Simulation summary

At the r2SCAN level, BaSrZrTaO6 in P4/nmm shows an E_form of -3.36 eV atom⁻¹.
According to HSE06, Ag2AuAl in P4/mmm (remark: doubtful: it includes the strain energy of another functional's geometry) has an E_form of -0.06 eV atom⁻¹.